Simulation summary

Au1 Ga2 (space group I4/mmm), Sn_Ga, biaxial ε∥ = -1% on (001), doping level 1/16 by r²SCAN+D3(BJ) (remark: doubtful: it includes the strain energy of another functional's geometry) → substitution energy E_sub 0.38 eV
Au1 Cu2 Pd6 Sn3 (space group Pmmm), Cu_Sn^0 (next to 2 Au, 2 Cu and 8 Pd), 24-atom supercell, referenced to the pure elements by optB88-vdW (remark: doubtful: it includes the strain energy of another functional's geometry) → formation enthalpy -0.50 eV
Sc2RuSn (space group P4/mmm), (110) surface, 9.1 Å film by vdW-DF-cx (remark: doubtful: it includes the strain energy of another functional's geometry) → surface energy γ 1.64 J m-2
Cr21 Nb1 V2 (space group C2/m) by DFT (PBEsol) → V/N 11.5 Å3/atom
La3RhAl3Sn2 (space group P-62m), (10-10) surface, 19.3 Å film by DFT (PBEsol) → surface energy γ 0.94 J m-2
Cr1 Fe1 Rh14 (space group P4/mmm) by vdW-DF-C09 → density of electronic states g(E) within roughly 0.4 eV on either side of the Fermi level 1.293 states/eV per atom, spin polarisation of the electronic states near the Fermi level 7.70 %, largest on-site spin moment 2.874 Bohr magnetons
Ga1 Ni1 Ta1, thin (110)-oriented layer, t ≈ 12 Å, outermost Ga atoms replaced with In by DFT (PBEsol) → vacuum work function 4.26 eV
NaLa2TlSeS3 (space group Pm) by DFT (PBEsol) → electron effective mass 0.87 m_0
Ag1 La1 O1 (space group P4/nmm) by DFT (PBEsol) → V/N 20.5 Å3/atom
YRuIrSi2 (space group I-4m2), neutral Ru vacancy, 25-atom cell, from the pure elements by DFT (r2SCAN) → formation enthalpy 2.26 eV
B2 Mn1 O6 Sr1 (space group R-3), N_O, 1 out of 24 by DFT (PBEsol) → substitution energy E_sub 4.35 eV
B2 O6 Pt1 Sr1 (space group R-3) by hybrid DFT (HSE06) → ΔEf -2.12 eV/atom
O6 U1 V2 (space group C2/m) by DFT (PBEsol) → largest on-site spin moment 1.362 Bohr magnetons
As3 S1 Sc8 Te4 (space group R-3m), Te_As^0, 32-atom supercell by DFT (r2SCAN) → avg. 1NN radial relaxation around the defect (+ outward, − inward) 0.181 angstrom, maximum displacement of a host atom from its unrelaxed position 0.194 angstrom
Au2 Ca2 Cu1 (space group Immm), (100) surface, slab thickness = 8.4 Å by TM → vacuum work function 3.23 eV
Ti6Co7Al16 (space group Fm-3m), Ni substituting for Co (site 1 of 2), 1 in 7 by DFT (PBEsol) → density of electronic states g(E) within roughly 0.4 eV on either side of the Fermi level 0.662 states/eV per atom